rev-vdW-DF2 run on trigonal WZr3S4Se2Te2 (No. 156) finished: N(E) within ~0.4 eV of EF = 0.605 states/eV per atom
PBEsol run on tetragonal MnRu4Ge3 (No. 139) finished: N(E) within ~0.4 eV of EF = 0.470 states/eV per atom, G_VRH = 94.89 GPa, polycrystalline Young's modulus (Hill) = 251.9 GPa, maximum local spin moment = 3.042 Bohr magnetons, Poisson's ratio (Hill) = 0.327, longitudinal sound speed in the polycrystalline material = 5.909 km/s
PBEsol run on Ag10AlCd (C2/m), -1.5% biaxial strain in the (010) plane finished: N(E) within ~0.4 eV of EF = 0.275 states/eV per atom, E_strained − E_unstrained = 3.929 meV per atom, mean in-plane normal stress in the tension-positive convention = -2.612 GPa
SCAN+rVV10 run on Ti3Ni4Ge4 (Immm), at 3 GPa (remark: doubtful: the average over energy may be far from the value at the Fermi level itself, and can even change the other way) finished: N(E) within ~0.4 eV of EF = 0.535 states/eV per atom
PBEsol run on trigonal SrCoPdO6 (No. 162) (remark: doubtful: a missing or small moment may come from starting with too little spin, or none) finished: N(E) within ~0.4 eV of EF = 0.689 states/eV per atom, spin polarization near the Fermi level = -18.89 %
OFR2 run on monoclinic W4BC (No. 13), biaxially strained by +1.5% in the (100) plane finished: N(E) within ~0.4 eV of EF = 0.444 states/eV per atom
r²SCAN run on monoclinic Au2InSeS2 (No. 9) finished: N(E) within ~0.4 eV of EF = 0.195 states/eV per atom
PBEsol run on monoclinic Ru5Rh (No. 12) finished: N(E) within ~0.4 eV of EF = 0.869 states/eV per atom